Calculated properties

| Crystal | Space group | System | Functional | Remark | Result |
|---|---|---|---|---|---|
| BCl₃(a) → BCl₂(a) + Cl(a) on the Rh(111) facet | - | - | harmonic transition-state theory on optB88-vdW//rev-vdW-DF2 | the same calculation in rev-vdW-DF2 missed its lab check on barriers | log10 of the forward rate constant in s⁻¹ (200 °C) 12.0; log10 of the forward rate constant in s⁻¹ (300 °C) 12.1; log10 of the forward rate constant in s⁻¹ (400 °C) 12.2; log10 of the backward rate constant in s⁻¹ (300 °C, per site at unit coverages) 5.8; log10 of the reaction probability per collision from the gas (300 °C) 0.0 |
| amorphous InGaZnO_x (In/Ga/Zn molar ratio 2/1/1) | - | In atom (bonded to 6 O at 2.09 to 2.60 Å), defect-free, melt-quenched sample 7 | HSE06 on r2SCAN geometries | such values missed their lab check, which had only other elements; a learned potential made the glass | quadrupole coupling C_Q of ¹¹⁵In -217 MHz |
| monoclinic InGaZnO₄ (IGZO) | P2/m, monoclinic | N_O center, Ga and Zn ordered in rows, charge 0, Cs symmetry, atom: the defect's N, with 2 Ga and 1 Zn as neighbours | DFT-r2SCAN | - | single-atom (Einstein) wavenumber (stiffest axis, with all other atoms held) 644 cm-1; single-atom (Einstein) wavenumber (middle axis, with all other atoms held) 585 cm-1; single-atom (Einstein) wavenumber (softest axis, with all other atoms held) 368 cm-1 |
| hexagonal TaB₂ (tantalum diboride) | P6/mmm, hexagonal | vacancy-assisted Al migration, occupying the Ta lattice site, associated with a missing Ta atom | DFT-r2SCAN | not checked against measurements; the ideal crystal is unstable in this method; activation energies built on it missed their lab check | migration barrier (within the (001) plane) 5.16 eV; upper bound on the migration barrier (in all three dimensions) 7.91 eV; top of the highest hop in which the guest moves (above the lowest guest-vacancy pair) 1.22 eV |
| beta-silicon nitride | - | B_Si-V_N pair, charge -1, spin 1/2, on the N site with 3 Si at a mean 1.73 Å, about Cs symmetry, nucleus: N with 3 Si at 1.71 to 1.78 Å, 1.78 Å from the atom with the most spin | DFT-HSE06 | this charge is never the stable one | principal ¹⁴N hyperfine value (smallest in size) 16.0 MHz; principal ¹⁴N hyperfine value (middle in size) 16.2 MHz; principal ¹⁴N hyperfine value (largest in size) 19.2 MHz; core-polarization part of the isotropic ¹⁴N hyperfine coupling -0.61 MHz |
| reaction Ti(NH2)CpCl2* → Ti(HCl)Cp(NH)Cl* on N/Ti-terminated TiN(100) | - | - | rev-vdW-DF2 | this method puts whole depositions too far uphill | reaction energy (each species adsorbed separately) 4.32 eV |
| an N dangling bond (backed by two Si) with added H near the interface of nitrided SiO2 on Si(110) | - | 0.2 Å into the Si from interface 2 | HISS | one site in one model; shallow levels aren't counted; a lower structure may be missing | stable charge across the gap of Si 0.00 e |
| GaN(0001) with a mixed 3:1 OH:H₂O termination, one group on every top Ga atom | - | reaction OH* + aniline → NHPh* + H2O, 1.05 nm² supercell, gas pressure 10 Pa | transition-state theory on optB88-vdW//r2SCAN+rVV10 | not checked against measurements; other bonds change too; the polar slab has an unscreened field; the slab has a lower form | Arrhenius activation energy of desorption of the gaseous product (250 °C) 0.64 eV; log10 of the rate constant of desorption of the gaseous product in s⁻¹ (250 °C) 10.4 |
| heavily bismuth-doped 3C-SiC (F-43m) with 1.56% carbon-site substitution (7.6×10²⁰ cm⁻³) | - | without spin-orbit coupling, periodic arrangement of neutral dopant atoms, undoped bulk r2SCAN cell dimensions | LAK on r2SCAN geometries | the same calculation in HSE06 missed its lab check; the mass is rough, as the band is strongly mixed | optical effective mass of the electrons 0.341 m_e; unscreened plasma energy 1.75 eV |
| interstitial fluorine just below the silicon-terminated (111) surface of CoSi₂ | - | 10.1 F/nm² adlayer (5 per cell), weakest-bound atom placed in its most stable position 2.58 to 5.16 Å beneath the surface, all others adsorbed | rev-vdW-DF2 | this method missed its lab check on pure metals; the thin clean slab is slightly more stable with its upper planes slid | energy relative to F on the surface 3.46 eV |
| glassy phosphosilicate network of composition Si₃₂P₄O₇₄ with 0.125 P atoms per Si | - | reaction P-O + HCl → P-Cl + H-O of one molecule with one P-O bond, one representative 1.57 Å P–O bond in a 134° P–O–Si linkage, with 4 O ligands on the attacked P and 1 P and 1 Si on the leaving O | PBE0-D3(BJ) on r2SCAN+rVV10 geometries | the glass is a bond-switching model | calculated gap of the cell at Γ (before the molecule comes) 7.79 eV; calculated gap of the cell at Γ (with the molecule beside it, before it reacts) 7.80 eV; calculated gap of the cell at Γ (at the transition state) 5.90 eV; calculated gap of the cell at Γ (in the product) 7.91 eV |
| Si(SH)₂⁺ + SH⁻ channel in the electron-impact ion-pair dissociation of gas-phase Si(SH)₃ | - | - | CCSD(T)//ωB97X-D3(BJ) | not checked against measurements | thermochemical threshold energy at 0 K 8.35 eV |
| O(2×2)/Ru(0001) surface with hcp-site O at 1/4 ML coverage | - | C atom (bonded to 3 C and Ru; one of 2 alike) of intact adsorbed tricarbonyl(2,3-dimethylbutadiene)ruthenium, surface coverage 0.99 nm⁻² | r2SCAN+rVV10 | at best metastable, as a reacted form is lower | shortest bond length C-C 1.43 Å; longest bond length C-C 1.50 Å; bond length C-Ru 2.22 Å; height above the adsorbate-free surface's top heavy atom 3.3 Å |
| dissociative attachment process e + PI₂ → I + PI⁻ in the gas phase | - | - | ωB97M-V//ωB97X-D3(BJ) | not checked against measurements | thermochemical threshold energy at 0 K 0.49 eV |
| dried a-SiO₂ surface (strained, exposed Si, 1.4 free OH nm⁻²) | - | band of the bend of OH bonded to Si (mixed with the Si-O stretch of OH bonded to Si; one mode per cell) at the reacting site before the step O-H* + SiMe3(NMe2) → O-SiMe3* + HNMe2, A_cell = 1.5 nm² | DFT-PBEsol | such values missed their lab check in r2SCAN+rVV10; one small patch, and a learned potential made the glass | harmonic wavenumber 832 cm-1 |
| the reaction CH2NH2* → CH2NH* + H* on Si-terminated HfSi(210) (axes b < c < a) | - | - | optB88-vdW//rev-vdW-DF2 | the same calculation in rev-vdW-DF2 missed its lab check | activation barrier from the adsorbed reactant 1.06 eV |